DFT results

According to GLLB-SC, Si7Sn (I-42m) has a theoretical min. direct gap of 0.997 eV. At the PBEsol level, Li2Ni3Si (R-3m) shows a bulk modulus K of 122 GPa. At the LDA level, RbBrCl2 (R-3m) (remark: without LO-TO splitting) shows a highest Γ-point phonon frequency of 280 1/cm. At the HSE06 level, Cu2In (I4/mmm) shows a theoretical E_gap of 0.0 eV.